Compound & Symmetry & System & Functional & Remark & Result & observed \\
\hline
ScAl7N8 & Cm & Sb on Al's site, an ordered alloy, on the 2a site with 4 N neighbours at a mean 1.91 Å & r2SCAN with HSE06 band edges & the host's gap may be too narrow & transition level above valence band (0/-1) 4.26 eV; transition level below conduction band (0/-1) 1.08 eV; transition level above valence band (-1/-2) 4.52 eV; transition level below conduction band (-1/-2) 0.83 eV & - \\
Se-site N$_2$ substitutional in a freestanding trigonal-prismatic (2H) WSe$_2$ monolayer & - & - & r2SCAN+rVV10 with spin–orbit coupling & the same atoms are lower as another defect; such values missed their lab check & transition level above valence band (+1/0) -0.18 eV; transition level below conduction band (+1/0) 1.59 eV; transition level relative to the vacuum level (+1/0) -5.27 eV; transition level above valence band (0/-1) 1.57 eV; transition level below conduction band (0/-1) -0.16 eV; transition level relative to the vacuum level (0/-1) -3.52 eV & - \\
diamond cubic silicon & Fd$\bar{3}$m & substitutional chlorine impurity (ClSi) & G0W0@r2SCAN + r2SCAN relaxation energies & a charge may not be stable; not converged with the cell's size; not checked against measurements & transition level above valence band (+2/+1) 0.26 eV & - \\
Cl on As's site in free-standing monolayer arsenene (buckled honeycomb) & - & - & rev-vdW-DF2 & depends on the cell's size; the same atoms are lower as another defect; such values missed their lab check & transition level above valence band (+1/0) -0.32 eV; transition level below conduction band (+1/0) 1.89 eV; transition level relative to the vacuum level (+1/0) -5.82 eV & - \\
GaAl7N8 & Cm & interstitial Ru, an ordered alloy & DD-RSH-CAM & a lower state may be missing; less sure for a partly filled d or f shell; this method missed its lab check & transition level above valence band (+3/+2) 1.04 eV; transition level below conduction band (+3/+2) 4.95 eV; transition level above valence band (+2/+1) 3.85 eV; transition level below conduction band (+2/+1) 2.14 eV; transition level above valence band (-1/-2) 5.45 eV; transition level below conduction band (-1/-2) 0.54 eV & - \\
α-gallium oxide & - & interstitial chlorine (Cl$_{i}$) & r2SCAN with HSE06 band edges & a lower state may be missing; the guest may have taken a host atom's site; the host's gap may be too narrow; the carriers probably lie mostly on the host's atoms & transition level above valence band (+1/-1) 3.06 eV; transition level below conduction band (+1/-1) 1.57 eV & - \\
carbon & Fd$\bar{3}$m & complex of a substitutional arsenic impurity and a single vacancy (AsC–VC), lowest formation energy configuration for each q & r2SCAN meta-GGA & - & transition level above valence band (+1/0) 0.20 eV; pressure coefficient of the transition level's height above the valence band (+1/0) -2 meV/GPa; pressure coefficient of the transition level's depth below the conduction band (+1/0) 7 meV/GPa & - \\
alpha-quartz SiO2 & P3221 & interstitial Fe, net spin 3 μB at charge -1 and 2 μB at charge -2, in a metastable form at charge -2 & HISS & this method missed its lab check & transition level above valence band (-1/-2) 8.14 eV; transition level below conduction band (-1/-2) 0.83 eV & - \\
GeSi$_3$ & P$\bar{4}$m2 & bismuth replacing silicon (BiSi), ordered alloy, Wyckoff position 2g with 2 Si and 2 Ge neighbors at an average distance of 2.38 Å & DD-RSH-CAM & spin-orbit coupling matters here, and is left out; a less sure level; may be too deep; this method missed its lab check & transition level above valence band (+1/0) 0.73 eV; transition level below conduction band (+1/0) 0.17 eV & - \\
2H-aluminum nitride & - & complex of the nitrogen vacancy and interstitial hydrogen (V$_{N}$–H$_{i}$), lowest formation energy configuration for each q & DD-r2SCAN & not checked against measurements & transition level above valence band (0/-1) 5.30 eV; pressure coefficient of the transition level's height above the valence band (0/-1) 7 meV/GPa; pressure coefficient of the transition level's depth below the conduction band (0/-1) 37 meV/GPa & - \\
interstitial sulfur embedded within a suspended 2H-phase WS$_2$ monolayer subjected to 4% equibiaxial tension & - & - & r2SCAN+rVV10 with spin–orbit coupling & the same atoms are lower as another defect; one charge is never the lowest in HSE06 (negative U); such values missed their lab check & transition level above valence band (0/-1) 1.50 eV; transition level below conduction band (0/-1) -0.51 eV; transition level relative to the vacuum level (0/-1) -4.17 eV & - \\
3C-gallium phosphide & - & interstitial titanium (Ti$_{i}$) & r2SCAN with HSE06 band edges & a lower state may be missing; less sure for a partly filled d or f shell & transition level above valence band (+2/+1) 0.60 eV; transition level below conduction band (+2/+1) 1.66 eV; transition level above valence band (+1/0) 1.93 eV; transition level below conduction band (+1/0) 0.33 eV & - \\
Si2N2O & Cmc21 & vacancy of Si, net spin 1 μB at charge -1 and 0 μB at charge -2, in a metastable form at charge -2 & HSE06 hybrid DFT & one charge is never the lowest (negative U) & transition level above valence band (-1/-2) 2.51 eV; transition level below conduction band (-1/-2) 4.09 eV & - \\
arsenic triselenide & C2/m & phosphorus replacing arsenic (PAs), Wyckoff position 4i, 3-fold coordinated by Se, average bond length 2.47 Å & DD-RSH-CAM & a charge may not be stable; the carriers may be the host's own; this method missed its lab check & transition level above valence band (-2/-4) 0.91 eV; transition level below conduction band (-2/-4) 0.03 eV & - \\
YAG (Y3Al5O12) & Ia-3d & interstitial Ru & G0W0@r2SCAN + r2SCAN relaxation energies & a lower state may be missing; less sure for a partly filled d or f shell; a charge may not be stable; the host's gap may be too narrow; not converged with the cell's size; not checked against measurements & transition level above valence band (+2/+1) 4.34 eV; transition level above valence band (+1/0) 4.69 eV & - \\
rutile germanium dioxide & P4$_2$/mnm & arsenic replacing oxygen (AsO) & DD-RSH-CAM & an unsure finite-size correction; the host's gap may be too wide; this method missed its lab check & transition level above valence band (+5/+3) 2.96 eV; transition level below conduction band (+5/+3) 2.27 eV & - \\
monoclinic hafnium oxide & P2$_1$/c & interstitial molybdenum (Mo$_{i}$), spin-polarized, total moment 1 μB at charge state +5 and 2 μB at charge state +4 & HISS & the spin is unsure; an unsure charge correction; this method missed its lab check & transition level above valence band (+5/+4) 1.59 eV; transition level below conduction band (+5/+4) 4.99 eV & - \\
macedonite (lead titanate) & - & yttrium replacing lead (YPb) & HSE06 hybrid DFT & the host's gap is unsure; this method missed its lab check & transition level above valence band (+1/0) 2.84 eV; transition level below conduction band (+1/0) 0.31 eV & - \\
zinc-blende aluminum arsenide & - & fluorine replacing arsenic (FAs) & DD-RSH-CAM & a charge may not be stable & transition level above valence band (0/-1) 2.18 eV; transition level below conduction band (0/-1) 0.06 eV; transition level above valence band (-1/-2) 2.21 eV; transition level below conduction band (-1/-2) 0.03 eV & - \\
cubic Y2O3 & Ia-3 & Al on Y's site, in its lowest form at each charge & HSE06 hybrid DFT & not checked against measurements & transition level above valence band (0/-1) 5.33 eV; pressure coefficient of the transition level's height above the valence band (0/-1) 21 meV/GPa; pressure coefficient of the transition level's depth below the conduction band (0/-1) 8 meV/GPa & - \\
zinc-blende indium phosphide & - & complex of the indium vacancy and the phosphorus vacancy (VIn–VP), lowest formation energy configuration for each q & HSE06 hybrid DFT & - & transition level above valence band (0/-2) 0.94 eV; pressure coefficient of the transition level's height above the valence band (0/-2) -89 meV/GPa; pressure coefficient of the transition level's depth below the conduction band (0/-2) 177 meV/GPa & - \\
tungsten trioxide & P2$_1$/c & interstitial hydrogen (H$_{i}$) & DD-RSH-CAM & a lower state may be missing; a less sure level; this method missed its lab check & transition level above valence band (+1/0) 3.40 eV; transition level below conduction band (+1/0) 0.47 eV & - \\
one excess Ru atom in hydrogenated a-SiCN at 21 at.% H & - & most stable site in each amorphous cell, cell-averaged & DD-PBE0 on r2SCAN geometries & not checked against measurements; the glass is a bond-switching model; the guest binds to a flaw of the glass in some cells; charge or spin leaves the guest in some cells; this method may prefer other sites & transition level above valence band (+2/+1) 0.53 eV & - \\
α-Al2O3 & R-3c & S on O's site, net spin 1 μB at charge +1 and 0 μB at charge 0 & HISS & one charge is never the lowest (negative U); this method missed its lab check & transition level above valence band (+1/0) 2.28 eV; transition level below conduction band (+1/0) 7.16 eV & - \\
cubic boron arsenide & F$\bar{4}$3m & interstitial titanium (Ti$_{i}$) & DD-RSH-CAM & a lower state may be missing; less sure for a partly filled d or f shell; this method missed its lab check & transition level above valence band (+1/0) 1.30 eV; transition level below conduction band (+1/0) 0.50 eV; transition level above valence band (0/-1) 1.61 eV; transition level below conduction band (0/-1) 0.18 eV & - \\
wurtzite beryllium oxide & - & phosphorus replacing oxygen (PO) & DD-RSH-CAM & the host's gap may be too wide; this method missed its lab check & transition level above valence band (0/-1) 5.75 eV; transition level below conduction band (0/-1) 5.93 eV & - \\
PZT 50/50 & R3m & interstitial copper (Cu$_{i}$) & G0W0@r2SCAN + r2SCAN relaxation energies & a lower state may be missing; less sure for a partly filled d or f shell; the host's gap is unsure; not converged with the cell's size; not checked against measurements & transition level above valence band (+3/+2) 0.89 eV; transition level above valence band (+2/+1) 2.07 eV & - \\
diamond-cubic germanium & - & substitutional iron impurity (FeGe), spin magnetic moments of 2 and 3 μB in charge states 0 and -1, respectively, metastable in charge state -1 & r2SCAN meta-GGA & the spin is unsure; may be a broken-symmetry spin state; a lower electronic state was found; depends on the cell's size; this method missed its lab check & transition level above valence band (0/-1) 0.15 eV; transition level below conduction band (0/-1) 0.30 eV & Ge (Fd-3m): defect level above the valence band = 0.35 eV (for Fe, deep acceptor), defect level below the conduction band = 0.27 eV (for Fe, acceptor) \\
4H-SiC & P63mc & F on C's site next to a vacancy of Si, on the hexagonal site of C and the quasi-cubic site of Si, net spin 0 μB at charge -1 and 1 μB at charge -2, in a metastable form at charge -2 & r2SCAN meta-GGA & this method missed its lab check & transition level above valence band (-1/-2) 2.32 eV; transition level below conduction band (-1/-2) 0.29 eV & - \\
Cl_S in free-standing monolayer Janus 2H-WSSe & - & - & r2SCAN+rVV10 & such values missed their lab check & transition level above valence band (+1/0) 1.32 eV; transition level below conduction band (+1/0) 0.53 eV; transition level relative to the vacuum level (+1/0) -4.35 eV; transition level above valence band (0/-1) 2.06 eV; transition level below conduction band (0/-1) -0.21 eV; transition level relative to the vacuum level (0/-1) -3.61 eV & - \\
La_Pt in free-standing monolayer 1T-PtSe$_2$ & - & - & HSE06 hybrid DFT & such values missed their lab check & transition level above valence band (+1/0) 0.13 eV; transition level below conduction band (+1/0) 1.85 eV; transition level relative to the vacuum level (+1/0) -6.00 eV; transition level above valence band (0/-1) 0.89 eV; transition level below conduction band (0/-1) 1.09 eV; transition level relative to the vacuum level (0/-1) -5.25 eV & - \\
anatase TiO2 & I41/amd & Cu on Ti's site, in its lowest form at each charge & HSE06 hybrid DFT & not checked against measurements & transition level above valence band (-1/-2) 1.67 eV; pressure coefficient of the transition level's height above the valence band (-1/-2) 26 meV/GPa; pressure coefficient of the transition level's depth below the conduction band (-1/-2) -27 meV/GPa & - \\